First-principles data

orthorhombic Nb4SiTe4 (space group Pbam), (010) surface, terminated by Te over Te and Nb | r²SCAN+rVV10 | vertical relaxation of surface tellurium (negative towards the centre of the slab) -0.01 Å
BaCo2V2O8 (space group I41/acd), (112) surface, ending in half a plane of O over O, half a plane of Ba2O2, V, Co, half a plane of O and O | r²SCAN+U | vertical relaxation of surface oxygen (negative towards the centre of the slab) 0.04 Å
β-Al2TiO5 (space group Cmcm), (100) surface, ending in Al2TiO5 over Al2TiO5 | r2SCAN meta-GGA | vertical relaxation of surface aluminum (negative towards the centre of the slab) -0.10 Å | vertical relaxation of surface titanium (negative towards the centre of the slab) -0.03 Å
rhombohedral Ti2In2N (space group R-3m), (10-14) surface, terminated by TiIn over N | r2SCAN meta-GGA | vertical relaxation of surface titanium (negative towards the centre of the slab) -0.29 Å | vertical relaxation of surface indium (negative towards the centre of the slab) 0.14 Å
hexagonal Gd2Tl (space group P6_3/mmc), (0001) surface, terminated by half a layer of Gd over GdTl | r2SCAN meta-GGA | vertical relaxation of surface gadolinium (negative towards the centre of the slab) -0.18 Å
monoclinic BaIn2As2 (space group P2/m), (210) surface, terminated by In over 2 In | r²SCAN+rVV10 | vertical relaxation of surface indium (negative towards the centre of the slab) -0.65 Å
BaIrSi (space group P4/nmm), (001) surface, ending in Ba over Si | r²SCAN+rVV10 | vertical relaxation of surface barium (negative towards the centre of the slab) -0.08 Å
monoclinic Li2CoSnS4 (space group Pc), (010) surface, terminated by S over LiCoS | r2SCAN meta-GGA | vertical relaxation of surface sulfur (negative towards the centre of the slab) 0.11 Å
hexagonal Y3Mg3Ir2Pt (space group P-62m), (10-10) surface, terminated by Y over Ir | r2SCAN meta-GGA | vertical relaxation of surface yttrium (negative towards the centre of the slab) -0.11 Å
orthorhombic Pt3Pb2Se2 (space group Cmcm), (130) surface, terminated by Se (out of Pt2Se) over Pt, Pb, 2 Pt (out of Pt2Se) and Se | r2SCAN meta-GGA | vertical relaxation of surface selenium (negative towards the centre of the slab) -0.31 Å
cubic Sr2FeMoO6 (space group Fm-3m), (111) surface, terminated by half a layer of Fe over SrO3 | r2SCAN meta-GGA | vertical relaxation of surface iron (negative towards the centre of the slab) -0.48 Å
monoclinic PtNb8S20 (space group C2/m), (101) surface, terminated by S over 3 S | r²SCAN+rVV10 | vertical relaxation of surface sulfur (negative towards the centre of the slab) 0.19 Å
rhombohedral As2Te2S (space group R-3m), (10-14) surface, terminated by As over Te | r²SCAN+rVV10 | vertical relaxation of surface arsenic (negative towards the centre of the slab) -0.42 Å
eta-MgZn2 (space group P63/mmc), (10-10) surface, ending in half a plane of Zn over 2 Zn and Mg2Zn | r2SCAN meta-GGA | vertical relaxation of surface zinc (negative towards the centre of the slab) -0.23 Å
trigonal Sr5Nb4O15 (space group P-3c1), (0001) surface, terminated by Sr over 3 O | r2SCAN meta-GGA | vertical relaxation of surface strontium (negative towards the centre of the slab) -0.39 Å
monoclinic C13H14Cl2N2Pb (space group P2_1/m), (011) surface, terminated by Cl over PbH, H, C, CH, H, NCl, C2N and CH | r²SCAN+rVV10 | vertical relaxation of surface chlorine (negative towards the centre of the slab) -0.45 Å
cubic CsGeBr3 (space group Pm-3m), (111) surface, ending in half a plane of Ge over CsBr3 | r²SCAN+rVV10 | vertical relaxation of surface germanium (negative towards the centre of the slab) 0.15 Å
rhombohedral NiSc7Br12 (space group R-3), (31-42) surface, terminated by Sc over NiSc5Br12 | r²SCAN+rVV10 | vertical relaxation of surface scandium (negative towards the centre of the slab) -0.36 Å
orthorhombic Sc6Zn5Sn (space group Cmmm), (100) surface, terminated by Sc6Zn5Sn over Sc6Zn5Sn | r2SCAN meta-GGA | vertical relaxation of surface zinc (negative towards the centre of the slab) -0.11 Å | vertical relaxation of surface tin (negative towards the centre of the slab) 0.39 Å
tetragonal UCoGa5 (space group P4/mmm), (001) surface, terminated by half a layer of Co over 2 Ga | r2SCAN meta-GGA | vertical relaxation of surface cobalt (negative towards the centre of the slab) -0.90 Å
monoclinic KAu(SO4)2 (space group C2/c), (100) surface, terminated by O over S, O and O | r2SCAN meta-GGA | vertical relaxation of surface oxygen (negative towards the centre of the slab) -0.13 Å
C20H28N8Na2NiO6 (space group P-1), (101) surface, ending in 2 H over C2NH2 (out of C4ONH5), NH2, C, H, C, NH2, C2OH3 (out of C4ONH5), C2N, C2OH and O | r²SCAN+rVV10 | vertical relaxation of surface hydrogen (negative towards the centre of the slab) 0.02 Å
CsCl-type IrGa, (111) surface, terminated by half a layer of Ga over Ir | r2SCAN meta-GGA | vertical relaxation of surface gallium (negative towards the centre of the slab) -0.18 Å
Ti6Ni7Al16 (space group Fm-3m), (100) surface, ending in half a plane of Ni over Ti | r2SCAN meta-GGA | vertical relaxation of surface nickel (negative towards the centre of the slab) -0.49 Å
monoclinic Cu2CdSiSe2S2 (space group C2), (100) surface, terminated by half a layer of Cu over SeS | r2SCAN meta-GGA | vertical relaxation of surface copper (negative towards the centre of the slab) -1.10 Å
tetragonal Cu4Ge (space group I4/m), (121) surface, terminated by Cu4Ge over Cu4Ge | r2SCAN meta-GGA | vertical relaxation of surface copper (negative towards the centre of the slab) -0.03 Å | vertical relaxation of surface germanium (negative towards the centre of the slab) 0.12 Å
orthorhombic AgHg2BS4 (space group Pmn2_1), (110) surface, terminated by Ag over S | r2SCAN meta-GGA | vertical relaxation of surface silver (negative towards the centre of the slab) -0.58 Å
C7H8BNO2 (space group P212121), (011) surface, ending in H (out of CH2) over 2 H (out of CH3O), CH, CH, CHO (out of CH3O), 2 H, HO, C, C, CH (out of CH2) and CHB | r²SCAN+rVV10 | vertical relaxation of surface hydrogen (negative towards the centre of the slab) 0.01 Å
cubic NH4BPO4F (space group P2_13), (110) surface, terminated by H over H, half a layer of N2O2, 3 H and NH2BPO2F | r2SCAN meta-GGA | vertical relaxation of surface hydrogen (negative towards the centre of the slab) 0.12 Å
tetragonal SrIr4B4 (space group P4_2/n), (130) surface, terminated by B over B and Ir | r2SCAN meta-GGA | vertical relaxation of surface boron (negative towards the centre of the slab) -0.28 Å
beta-MoO3, (102) surface, terminated by O over MoO | r2SCAN meta-GGA | vertical relaxation of surface oxygen (negative towards the centre of the slab) 0.83 Å
tetragonal La2Pd2In (space group P4/mbm), (100) surface, terminated by half a layer of In over Pd | r2SCAN meta-GGA | vertical relaxation of surface indium (negative towards the centre of the slab) -0.31 Å